Calculated properties

BaLaZn2Ge2 (P-3m1), on the lattice of BaLaZn2Si2; r2SCAN; ρ × λ parallel to the c axis: 92.57 10⁻¹⁶ Ω m²
tetragonal Zr4CN (I-4m2), on the lattice of Ti4CN; PBEsol; ρ × λ parallel to the c axis: 15.55 10⁻¹⁶ Ω m²
trigonal CaSc2Te3 (P-3m1), on the lattice of CaY2Te3; PBEsol; ρ × λ parallel to the c axis: 147.3 10⁻¹⁶ Ω m²
YZrB4 (P6/mmm); r2SCAN; ρ × λ parallel to the c axis: 15.98 10⁻¹⁶ Ω m²
tetragonal PdNiGe (P4/nmm); r2SCAN; ρ × λ parallel to the c axis: 30.84 10⁻¹⁶ Ω m²
BaZnGa (P4/nmm); r2SCAN; ρ × λ parallel to the c axis: 217.4 10⁻¹⁶ Ω m²; VRH Poisson's ratio: 0.233; polycrystalline longitudinal elastic wave velocity vl: 2.918 km s⁻¹; polycrystalline transverse sound velocity: 1.722 km s⁻¹; Debye characteristic temperature from elastic data: 188.3 K
rhombohedral Sn2AsS (R-3m); PBEsol; ρ × λ parallel to the c axis: 12.24 10⁻¹⁶ Ω m²
Zr2AuZn (I4/mmm); PBEsol; ρ × λ parallel to the c axis: 11.89 10⁻¹⁶ Ω m²; VRH Poisson's ratio: 0.357; polycrystalline longitudinal elastic wave velocity vl: 4.201 km s⁻¹; polycrystalline transverse sound velocity: 1.979 km s⁻¹; Debye characteristic temperature from elastic data: 251.6 K